## first transition state in the aqueous cleavage of the Si-O bond of SiF3-OSiH3 (a cluster model of SiO2) by HF2⁻ with NH4⁺, 3 further explicit waters, etchant at 1 mol/L, its parts already together, associative path; at this point: Si-F forms and H transfer
ωB97M-V/SMD//B3LYP-D4 results
Si-O Wiberg bond order (bond to the leaving group): 0.78
IAO charge on the central Si atom: 2.08 e
IAO partial charge of the leaving oxygen atom: -1.01 e
Wiberg bond index of the forming Si–F bond: 0.16

## fourth transition state in the aqueous cleavage of the Si-O bond of SiF2-O in the ring SiF2O(SiH2O)2 (a cluster model of strained SiO2) by HF2⁻, 3 further explicit waters, etchant at 1 mol/L, associative path; at this point: Si-O breaks and H transfer
ωB97M-V/SMD//B3LYP-D4 results
Si-O Wiberg bond order (bond to the leaving group): 0.16
IAO charge on the central Si atom: 1.97 e
IAO partial charge of the leaving oxygen atom: -0.89 e

## third transition state in the aqueous cleavage of the Si-O bond of SiF3-OSi(OH)3 (a cluster model of SiO2) by water (helped by H3PO4), 3 further explicit waters, etchant at 1 mol/L, associative path; at this point: 2 H transfers
ωB97M-V/SMD//B3LYP-D4 results
Si-O Wiberg bond order (bond to the leaving group): 0.45
IAO charge on the central Si atom: 1.96 e
IAO partial charge of the leaving oxygen atom: -0.92 e

## second transition state in the aqueous cleavage of the Si-O bond of SiH3-OSiH3 (a cluster model of hydrogen silsesquioxane) by HF, 3 further explicit waters, etchant at 1 mol/L, associative path; at this point: 2 H transfers
ωB97M-V/SMD//B3LYP-D4 results
Si-O Wiberg bond order (bond to the leaving group): 0.46
IAO charge on the central Si atom: 1.03 e
IAO partial charge of the leaving oxygen atom: -1.01 e

## second intermediate in the aqueous cleavage of the Si-O bond of SiF3-OSiH3 (a cluster model of SiO2) by water, 3 further explicit waters, in pure water, associative path; at this point: adduct
ωB97M-V/SMD//B3LYP-D4 results
Si-O Wiberg bond order (bond to the leaving group): 0.65
IAO charge on the central Si atom: 2.00 e
IAO partial charge of the leaving oxygen atom: -1.01 e

## intermediate in the aqueous cleavage of the Si-O bond of Si(OH)F2-OSiH3 (a cluster model of SiO2) by acetic acid, 3 further explicit waters, etchant at 1 mol/L, associative path; at this point: adduct
ωB97M-V/SMD//B3LYP-D4 results
Si-O Wiberg bond order (bond to the leaving group): 0.66
IAO charge on the central Si atom: 1.96 e
IAO partial charge of the leaving oxygen atom: -1.01 e

## first transition state for HF-assisted hydrolysis of the Si–O bond in Si(OH)2F-OSiH3 (SiO2 cluster model) in aqueous solution, 3 further explicit waters, etchant at 1 mol/L, associative path; at this point: Si-O forms and H transfer
ωB97M-V/SMD//B3LYP-D4 results
Si-O Wiberg bond order (bond to the leaving group): 0.68
IAO charge on the central Si atom: 1.92 e
IAO partial charge of the leaving oxygen atom: -1.03 e
Wiberg bond index of the forming Si–O bond: 0.38

## third intermediate in the aqueous cleavage of the Si-O bond of SiF3-OAs(OH)2 (a cluster model of arsenic-doped oxide) by acid hydrolysis with H3O⁺, 3 further explicit waters, etchant at 1 mol/L, associative path; at this point: adduct
ωB97M-V/SMD//B3LYP-D4 results
Si-O Wiberg bond order (bond to the leaving group): 0.46
IAO charge on the central Si atom: 2.03 e
IAO partial charge of the leaving oxygen atom: -0.79 e

## transition state in the aqueous cleavage of the Si-O bond of Si(OSiH3)(CH3)2-OSiH3 (a cluster model of a low-k organosilicate) by water (helped by H3PO4), 3 further explicit waters, etchant at 1 mol/L, direct path with no adduct; at this point: Si-O forms, Si-O breaks and 4 H transfers
ωB97M-V/SMD//B3LYP-D4 results
Si-O Wiberg bond order (bond to the leaving group): 0.44
IAO charge on the central Si atom: 1.63 e
IAO partial charge of the leaving oxygen atom: -0.89 e
Wiberg bond index of the forming Si–O bond: 0.34

## the third transition state in the aqueous cleavage of the Si-O bond of Si(OSiH3)2(OCH3)-OSiH3 (a cluster model of SiO2) by HF, 3 further explicit waters, etchant at 1 mol/L, associative path; at this point: Si-O breaks
ωB97M-V/SMD//B3LYP-D4 results
Si-O Wiberg bond order (bond to the leaving group): 0.21
IAO charge on the central Si atom: 1.94 e
IAO partial charge of the leaving oxygen atom: -0.86 e

## first transition state in the aqueous cleavage of the Si-O bond of Si(OH)F2-OSiH3 (a cluster model of SiO2) by HF with acetic acid, 3 further explicit waters, etchant at 1 mol/L, its parts already together, associative path; at this point: Si-F forms
ωB97M-V/SMD//B3LYP-D4 results
Si-O Wiberg bond order (bond to the leaving group): 0.75
IAO charge on the central Si atom: 2.02 e
IAO partial charge of the leaving oxygen atom: -1.02 e
Wiberg bond index of the forming Si–F bond: 0.17

## intermediate in the aqueous cleavage of the Si-O bond of Si(OSiH3)F2-OSiH3 (a cluster model of SiO2) by OH⁻ with N(CH3)4⁺, 3 further explicit waters, etchant at 1 mol/L, its parts already together, associative path; at this point: adduct
ωB97M-V/SMD//B3LYP-D4 results
Si-O Wiberg bond order (bond to the leaving group): 0.68
IAO charge on the central Si atom: 1.93 e
IAO partial charge of the leaving oxygen atom: -1.02 e